Crystal  Space group  Case  Theory  Remark  Fault energy [mJ/m²]
AlAs (aluminum arsenide)  F-43m  (111) coherent twin boundary, twinned by rotation, not reflection, normal strain −3%, stress held constant and its work counted  LDA on r²SCAN geometries  not checked against measurements  12.5
SiC  P63mc  stacking fault (4,3) on (0001), 6H polytype, Zhdanov numbers counted towards the Si face  HSE06 on r²SCAN geometries  not checked against measurements  2.1
ZnTe (zinc telluride)  F-43m  (111) coherent twin boundary, rotation twin, stretched 3% perpendicular to the twin plane, work against the corresponding constant stress counted  PBEsol on r²SCAN geometries  not checked against measurements  7.4
random fcc Al<sub>0.917</sub>Ga<sub>0.083</sub> alloy with an intrinsic stacking fault on (111)  -  unsegregated  PBEsol on r²SCAN geometries  the same calculation in r2SCAN missed its lab check  116